First-principles data

Task: estimate the DFT (r2SCAN) result for Mg2In12Sn5 in C2/m.
Answer: electric field gradient V_zz at Mg 0.76 ×10²¹ V/m², η of the EFG at Mg 0.87, unsigned quadrupole coupling constant (QCC) of Mg 3.68 MHz and highest Mg NQR frequency 0.994 MHz

Q: What does DFT (r2SCAN) give for Ca₂NiZn in P2₁/m, no. 11?
A: The electric field gradient V_zz at Ni is 1.48 ×10²¹ V/m², the η of the EFG at Ni is 0.45, the unsigned quadrupole coupling constant (QCC) of Ni is 5.82 MHz, the highest Ni NQR frequency is 3.00 MHz, the electric field gradient V_zz at Zn is -5.07 ×10²¹ V/m² and the η of the EFG at Zn is 0.89.